| compound | symmetry | system | theory | remark | net spin moment [μ_B/atom] |
|---|---|---|---|---|---|
| Co3PtNi2 | I41/amd | +2.4% biaxial strain in the (001) plane | GGA-PBEsol | - | 1.1 |
| MnCr2TiSe6 | R3 | - | GGA-PBEsol | - | 0.1 |
| Co9AuSn2 | P-3m1 | - | DFT-LDA | - | 1.0 |
| Fe2Tl2As | Fmm2 | - | GGA-PBE | - | 0.0 |
| RbNa2MnO4 | I-4 | - | rMS-RPBEl | - | 0.2 |
| Mn2Hg3Se2Te3 | C2/m | - | HSE | - | 0.7 |
| CrInTe4 | P2/m | -1.5% uniaxial strain along [010] | r²SCAN | - | 0.0 |
| RhNi7 | Fm-3m | -2.4% biaxial strain in the (001) plane | GGA-PBEsol | - | 0.6 |
| NaNdO2 | R-3m | at 9 GPa | HSE | - | 0.8 |
| Fe2WCSn | P4/mmm | -2% biaxial strain in the (001) plane | r2SCAN+rVV10 | - | 0.8 |
| Mn3Pt5 | P2/m | +0.5% biaxial strain in the (001) plane | GGA-PBEsol | - | 0.0 |
| B1 chromium monocarbide | - | -1% biaxial strain in the (001) plane | r²SCAN | doubtful | 0.9 |
| MnRu2Co | I4/mmm | on the lattice of MnFe2Co | r²SCAN | - | 0.3 |
| ScCoNiGe2 | I-4m2 | - | r²SCAN | - | 0.2 |
| FeCo7 | Fm-3m | +2% biaxial strain in the (001) plane | WC | - | 1.7 |
| cobalt metastannate | R-3 | - | HSEsol | - | 0.6 |
| IrCo3 | Imm2 | +1.6% biaxial strain in the (001) plane | GGA-PBEsol | - | 1.3 |
| MnP2 | P6/mmm | - | optB88-vdW | not the ground state; doubtful: this method may have relaxed the cell to another structure than the given one | 0.3 |
| Cu2MnZrS4 | Fmm2 | - | AM05 | - | 0.0 |
| Pd2Ni13 | P-1 | - | r²SCAN | - | 0.7 |
| In2Fe2SbTe3 | Imm2 | - | r²SCAN | - | 0.8 |
| Fe2NiSn3 | Cmmm | - | DFT-LDA | - | 0.4 |
| perovskite-type Mn4C | - | +3.6% uniaxial strain along [001] | DFT-LDA | doubtful: the run may have ended in a false, metastable or unconverged electronic or spin state | 0.0 |
| TiMoCo | P3m1 | on the lattice of WMoCo | mBEEF | - | 0.7 |